Si: the Si(001) surface with 1 Ge, 4 O and 1 H added, and 1 Si removed, structure 976f8a | PBEsol | E − E_start: -4.42 eV